Simulation summary

- Ba6CaMg in I4/mmm, (100) surface plane, 15.9 Å film: GGA-PBEsol ⟨dNN⟩ 3.854 angstrom, geometric slab thickness excluding atomic radii 13.34 angstrom, shortest interatomic contact 3.530 angstrom
- Nb5VW4 in P4/mmm, (101) surface plane, 9.4 Å film: r²SCAN ⟨dNN⟩ 2.679 angstrom, geometric slab thickness excluding atomic radii 8.539 angstrom, shortest interatomic contact 2.582 angstrom
- BaPdSbO6 in P312, (11-20) surface, 7.9 Å film: GGA-PBEsol ⟨dNN⟩ 1.992 angstrom, geometric slab thickness excluding atomic radii 7.311 angstrom, shortest interatomic contact 1.828 angstrom
- BaCuSe2, (001) film, about 9 Å thick (on the ordered crystal's own axes), with S for the outermost Se: GGA-PBEsol ⟨dNN⟩ 2.557 angstrom, thickness t measured between outermost atomic centres 6.572 angstrom, dNN between a substituted site and the rest of the film 2.221 angstrom
- lanthanum monoxide (LaO) in I-43m, (110) surface plane, 10.5 Å film: r²SCAN ⟨dNN⟩ 2.274 angstrom, geometric slab thickness excluding atomic radii 8.941 angstrom, shortest interatomic contact 2.169 angstrom
- Ge3SeTe2 in P3m1, (11-20) surface plane, 6.1 Å film: r²SCAN ⟨dNN⟩ 2.577 angstrom, geometric slab thickness excluding atomic radii 4.113 angstrom, shortest interatomic contact 2.317 angstrom
- SrMg2Rh2 in P4/mbm, (100) surface, 3.9 Å film: r²SCAN ⟨dNN⟩ 2.574 angstrom, geometric slab thickness excluding atomic radii 3.203 angstrom, shortest interatomic contact 2.555 angstrom
- Y2IrSi2, (100)-oriented slab, about 13 Å thick (on the ordered crystal's own axes), with Lu for the outermost Y: GGA-PBEsol ⟨dNN⟩ 2.625 angstrom, thickness t measured between outermost atomic centres 11.79 angstrom, dNN between a substituted site and the rest of the film 2.845 angstrom
- ordered Cd0.8Hg0.2S0.8Te0.2 in Cm, (010) surface plane, 8.4 Å film: HSE ⟨dNN⟩ 2.521 angstrom, geometric slab thickness excluding atomic radii 7.412 angstrom, shortest interatomic contact 2.452 angstrom
- scandium sesquitelluride (Sc2Te3) in R-3, (11-20) surface plane, 14.1 Å film: HSE ⟨dNN⟩ 2.846 angstrom, geometric slab thickness excluding atomic radii 13.79 angstrom, shortest interatomic contact 2.736 angstrom
- MgTa4Rh5 in P4/mmm, (110) surface, 8.2 Å film: r²SCAN ⟨dNN⟩ 2.642 angstrom, geometric slab thickness excluding atomic radii 6.941 angstrom, shortest interatomic contact 2.547 angstrom
- MgZrSb in P4/nmm, (100) surface plane, 10.8 Å film: r²SCAN ⟨dNN⟩ 2.933 angstrom, geometric slab thickness excluding atomic radii 9.000 angstrom, shortest interatomic contact 2.877 angstrom
- Pt2Ag5, (100)-oriented slab, about 9 Å thick ({310} on the underlying cubic axes), with Li for the outermost Ag: GGA-PBEsol ⟨dNN⟩ 2.706 angstrom, thickness t measured between outermost atomic centres 7.845 angstrom, dNN between a substituted site and the rest of the film 2.631 angstrom
- Rb2NaAs in P6_3/mmc, (11-20) surface plane, 10.8 Å film: HSE ⟨dNN⟩ 3.206 angstrom, geometric slab thickness excluding atomic radii 8.823 angstrom, shortest interatomic contact 2.850 angstrom
- Ba2Mg2Ga in C2/c, (010) surface plane, 11.1 Å film: r²SCAN ⟨dNN⟩ 3.076 angstrom, geometric slab thickness excluding atomic radii 9.608 angstrom, shortest interatomic contact 2.645 angstrom
- PuRu2Si2 in I4/mmm, (100) surface plane, 8.2 Å film: GGA-PBEsol ⟨dNN⟩ 2.486 angstrom, geometric slab thickness excluding atomic radii 6.187 angstrom, shortest interatomic contact 2.327 angstrom
- Sr5Sn2 in C2/c, (001) surface plane, 4.2 Å film: r²SCAN ⟨dNN⟩ 3.277 angstrom, geometric slab thickness excluding atomic radii 3.618 angstrom, shortest interatomic contact 3.256 angstrom
- dicalcium manganate (Ca2MnO4) in Pbam, (010) surface plane, 4.6 Å film: HSE ⟨dNN⟩ 1.978 angstrom, geometric slab thickness excluding atomic radii 3.318 angstrom, shortest interatomic contact 1.872 angstrom
- CaNiAsN in P4/nmm, (100) surface plane, 7.3 Å film: r²SCAN ⟨dNN⟩ 2.045 angstrom, geometric slab thickness excluding atomic radii 5.848 angstrom, shortest interatomic contact 1.761 angstrom
- B2PSb in R3m, (11-20) surface plane, 3.5 Å film: r²SCAN ⟨dNN⟩ 1.974 angstrom, geometric slab thickness excluding atomic radii 2.540 angstrom, shortest interatomic contact 1.826 angstrom
- BaAl2S4 in P4/nbm, (100) surface, 11.5 Å film: HSE ⟨dNN⟩ 2.398 angstrom, geometric slab thickness excluding atomic radii 10.17 angstrom, shortest interatomic contact 2.244 angstrom
- Pd6AlSn2 in P-62m, (10-10) surface plane, 6.1 Å film: r²SCAN ⟨dNN⟩ 2.563 angstrom, geometric slab thickness excluding atomic radii 4.296 angstrom, shortest interatomic contact 2.484 angstrom
- α-yttrium dicarbide, (001) surface plane, 6.1 Å film: r²SCAN ⟨dNN⟩ 1.643 angstrom, geometric slab thickness excluding atomic radii 4.327 angstrom, shortest interatomic contact 1.293 angstrom
- Ga3Al2N2P3 in Cm, (010) surface plane, 3.6 Å film: HSE ⟨dNN⟩ 1.961 angstrom, geometric slab thickness excluding atomic radii 2.970 angstrom, shortest interatomic contact 1.777 angstrom